ordered AgGe₀.₅Si₀.₅S₂ (space group Fmm2, no. 42); rMS-RPBEl; volume: 22.1 Å³/atom
Sc₅Y₃Sr₄O₁₆ (space group Pm, no. 6); PBEsol; longitudinal speed of sound in a polycrystal: 6.957 km/s; transverse speed of sound in a polycrystal: 3.905 km/s; elastic Debye temperature: 549.8 K
Al₃Au₄ (space group I4/mmm, no. 139); PBEsol (remark: without LO-TO splitting); highest zone-center phonon: 350 cm-1
ordered In₀.₂Al₀.₈P (space group I4̄m2, no. 119); r2SCAN (remark: without LO-TO splitting); highest zone-center phonon: 473 cm-1
Sn5Ge4Si3 (space group P3m1); PBEsol; lowest optical phonon at the zone centre (negative if imaginary): 26.59 cm⁻¹
PdV₂CaO₈ (space group P3̄, no. 147); r2SCAN; density: 3.907 g/cm³; mean distance to the nearest neighbour: 1.785 Å; lattice constant a: 5.321 Å; lattice constant c: 6.523 Å; mean distance from the Ca site to its 12 nearest neighbours: 2.792 Å
Mg3RuNi2In3 (space group P-62m); PBEsol; density of states within about 0.2 eV of the Fermi level: 0.699 states/eV per atom; shear modulus (Hill average): 30.85 GPa; Young's modulus (Hill average): 82.86 GPa; elastic constant C11: 152.8 GPa; elastic constant C12: 66.84 GPa; elastic constant C13: 74.32 GPa
InCd₃La₆ (space group Pmm2, no. 25), cell parameters taken from La₆Tl₃In; PBEsol; calculated band gap: 0.00 eV
InAg₂Au₃ (space group P6̄m2, no. 187); r²SCAN+SOC; density of states within about 0.2 eV of the Fermi level: 0.272 states/eV per atom
HgZn5Se6 (space group P3m1), on the lattice of HgZn5S6; HSE06; calculated smallest direct gap: 1.717 eV
AlYSc₂N₄ (space group P3m1, no. 156); PBEsol; elastic constant C13: 113.0 GPa; elastic constant C33: 150.9 GPa; elastic constant C44: 99.22 GPa; Poisson's ratio (Hill average): 0.337; longitudinal speed of sound in a polycrystal: 7.301 km/s; transverse speed of sound in a polycrystal: 3.620 km/s
SnAu₆W (space group P4/mmm, no. 123); HSE06 (remark: doubtful: it includes the strain energy of another functional's geometry); formation energy: 0.36 eV/atom
Al5Ni (space group P4/mmm); OFR2; volume: 14.5 Å³/atom
Al₄NiTi (space group Amm2, no. 38); r²SCAN+rVV10; density of states within about 0.2 eV of the Fermi level: 0.506 states/eV per atom; Drude plasma energy (mean over directions): 4.058 eV; resistivity times mean free path, ρλ (mean over directions): 13.88 10⁻¹⁶ Ω m²
Sc₂CSb (space group P6₃/mmc, no. 194); HSE06; density of states within about 0.2 eV of the Fermi level: 0.236 states/eV per atom; shear modulus (Hill average): 60.34 GPa; Young's modulus (Hill average): 152.7 GPa; elastic constant C11: 189.5 GPa; elastic constant C12: 73.64 GPa; elastic constant C13: 62.74 GPa
SnPb₅Te₆ (space group C2/m, no. 12); r2SCAN (remark: without LO-TO splitting); highest zone-center phonon: 107 cm-1
Cu₄Ag₂Pt (space group I4/mmm, no. 139); MACE-MPA-0 (machine-learned potential); volume: 15.8 Å³/atom
ordered Mg₀.₅Zn₀.₅Te (space group P4̄m2, no. 115), (100) plane strained biaxially by +1%; PBEsol; lowest optical phonon at the zone centre (negative if imaginary): 50.77 cm⁻¹
AlMgZr₂ (space group Cmmm, no. 65); PET-OMAD-S (machine-learned potential); shear modulus (Hill average): 32.41 GPa; Young's modulus (Hill average): 85.68 GPa; Poisson's ratio (Hill average): 0.322; longitudinal speed of sound in a polycrystal: 5.030 km/s; transverse speed of sound in a polycrystal: 2.578 km/s; elastic Debye temperature: 317.2 K
InZn₂AgS₄ (space group I4̄2m, no. 121); PET-MAD-S 1.6 (machine-learned potential); formation energy: -0.79 eV/atom
Cd₇S₅Te₂ (space group R3m, no. 160); LDA (remark: doubtful: it includes the strain energy of another functional's geometry); formation energy: -0.54 eV/atom
In5P2AsBi2 (space group R3m); HISS; calculated band gap: 0.00 eV
SnCaF₆ (space group P312, no. 149); DD-RSH-CAM; calculated smallest direct gap: 12.86 eV
GaNH2 (space group P3m1); r²SCAN+D3(BJ); volume: 10.2 Å³/atom